Simulation summary

formula	case	functional	remark	overall energy of reaction per atom etched [eV]
six-coordinated surface site of ScF3(100)	reaction Sc* + 3 F* + 3 Hacac(g) → Sc vacancy + Sc(acac)3(g) + 3 HF(g) at a top Sc atom (originally bonded to 6 F), 1.62 nm² cell	rev-vdW-DF2//r²SCAN+rVV10	r2SCAN+rVV10 missed its lab check on which materials etch; includes a rearrangement of the surface; the vacancy's form may be peculiar to r2SCAN+rVV10	3.37
a-AlOF	reaction Al* + 3 F* + 3 HCl(g) → Al vacancy + AlCl3(g) + 3 HF(g) at a top Al atom (originally bonded to 4 F and 2 O), in a rebuilt form of the surface, 1.39 nm² cell	RPBE//r²SCAN+rVV10	r2SCAN+rVV10 missed its lab check on which materials etch; one site of one small amorphous model	3.66
Cl-covered monoclinic HfO2(-111), 9.2 Cl atoms/nm²	reaction Hf* + 4 Cl* + HBr(g) → Hf vacancy + HfCl3Br(g) + HCl(g) at a top Hf atom (originally bonded to 4 O and 3 Cl), 1.31 nm² cell	RPBE//r²SCAN+rVV10	r2SCAN+rVV10 missed its lab check on which materials etch; includes the strain of a crowded layer; may include a rearrangement of the surface	-2.43
GaF3(01-12) at its fivefold site	reaction Ga* + 3 F* + SiCl4(g) → Ga vacancy + GaF2Cl(g) + SiFCl3(g) at a top Ga atom (originally bonded to 5 F), 2.01 nm² cell	r²SCAN+rVV10	this method missed its lab check on which materials etch	3.80
Rh(111) with one atom added on the surface	reaction Rh* + 2 Hacac(g) → Rh(acac)2(g) + H2(g) at the added Rh atom (originally bonded to 3 Rh), 1.55 nm² cell	r²SCAN+rVV10	not checked against measurements; r2SCAN+rVV10's magnetism here may be an artefact	0.33
HfF4(100) facet	reaction Hf* + 4 F* + 2 SiCl4(g) → Hf vacancy + HfF2Cl2(g) + 2 SiFCl3(g) at a top Hf atom (originally bonded to 6 F), 1.52 nm² cell	ωB97M-V//r²SCAN+rVV10	r2SCAN+rVV10 missed its lab check on which materials etch	3.01
fluorinated anatase TiO2(101), with 10.3 F per nm²	reaction Ti* + 4 F* + 4 Al(CH3)3(g) → Ti vacancy + Ti(CH3)4(g) + 4 AlF(CH3)2(g) at a top Ti atom (originally bonded to 4 O and 2 F), 1.16 nm² cell	rev-vdW-DF2//r²SCAN+rVV10	r2SCAN+rVV10 missed its lab check on which materials etch	3.68
ZnF2(110) slab with one more ZnF2 unit	reaction Zn* + 2 F* + 2 CH4(g) → Zn(CH3)2(g) + 2 HF(g) at the added Zn atom (originally bonded to 5 F), 1.65 nm² cell	HSE06-D3(BJ)//r²SCAN+rVV10	r2SCAN+rVV10 missed its lab check on which materials etch	3.78
α-AlF3(01-12), five-coordinated site	reaction Al* + 3 F* + 2 HCl(g) → Al vacancy + AlFCl2(g) + 2 HF(g) at a top Al atom (originally bonded to 5 F), 1.92 nm² cell	r²SCAN+rVV10	this method missed its lab check on which materials etch	6.13
fluorinated wurtzite ZnO(10-10) with 11.9 F/nm²	reaction Zn* + 2 F* + 2 H(Me2amd)(g) → Zn vacancy + Zn(Me2amd)2(g) + 2 HF(g) (Me2amd = N,N'-dimethylacetamidinate) at a top Zn atom (originally bonded to 4 F and 1 O), 1.34 nm² cell	r²SCAN+rVV10	this method missed its lab check on which materials etch; the surface is metastable, as it has a lower form	2.69
LaF3(0001) facet	reaction La* + 3 F* + 3 HI(g) → La vacancy + LaI3(g) + 3 HF(g) at a top La atom (originally bonded to 9 F), 1.33 nm² cell	r²SCAN+rVV10	this method missed its lab check on which materials etch	6.52
NiCl2(10-14) slab with one more NiCl2 unit	reaction Ni* + 2 Cl* + 2 PMe3(g) → NiCl2(PMe3)2(g) at the added Ni atom (originally bonded to 4 Cl), 1.44 nm² cell	r²SCAN+rVV10	not checked against measurements; another spin state is close in energy	-1.90
LiF(100)	reaction Li* + F* + Hacac(g) → Li vacancy + Li(acac)(g) + HF(g) at a top Li atom (originally bonded to 5 F), 1.18 nm² cell	ωB97M-V//r²SCAN+rVV10	r2SCAN+rVV10 missed its lab check on which materials etch	3.32
F-terminated α-Al2O3(0001) (15.3 F/nm²)	reaction Al* + 3 F* + 2 SiI4(g) → Al vacancy + AlFI2(g) + 2 SiFI3(g) at a top Al atom (originally bonded to 3 O and 3 F), 1.37 nm² cell	HSE06-D3(BJ)//r²SCAN+rVV10	r2SCAN+rVV10 missed its lab check on which materials etch	4.26
HfF4(100) facet	reaction Hf* + 4 F* + 2 PEt3(g) → Hf vacancy + HfF4(PEt3)2(g) at a top Hf atom (originally bonded to 6 F), 1.52 nm² cell	RPBE//r²SCAN+rVV10	not checked against measurements	0.12
fluorinated bixbyite In2O3(111), F areal density 3.4 × 10¹⁴ cm⁻²	reaction In* + 3 F* + 3 CH4(g) → In vacancy + In(CH3)3(g) + 3 HF(g) at a top In atom (originally bonded to 3 O and 3 F), 1.78 nm² cell	rev-vdW-DF2//r²SCAN+rVV10	r2SCAN+rVV10 missed its lab check on which materials etch	8.08